Calculations on CaLaH₅ (P4/mmm) with HSE (remark: with a line 70% as strong at 820 cm⁻¹) yield a strongest Raman line above 50 cm⁻¹ in HSE06 of 1165 cm⁻¹. With HSE, we obtain for CaLaWO4F3 (Cc) (remark: relaxed again to a c axis 9% longer than its try's) a strongest Raman line above 50 cm⁻¹ in HSE06 of 974 cm⁻¹, a scattering efficiency of the strongest Raman line above 50 cm⁻¹ in HSE06 of 71.0 10⁻⁹ per cm and steradian, a scattering efficiency of all the Raman lines above 50 cm⁻¹, longitudinal ones aside, in HSE06 of 340.4 10⁻⁹ per cm and steradian, a share of the strongest Raman line in the spectrum's area, in HSE06 of 21 % and a highest vibration at Γ, without the longitudinal shift, in HSE06 of 974 cm⁻¹. With HSE, we obtain for KCaLa(O2)F4 (Cm) (remark: with a line 78% as strong at 956 cm⁻¹) a strongest Raman line above 50 cm⁻¹ in HSE06 of 370 cm⁻¹.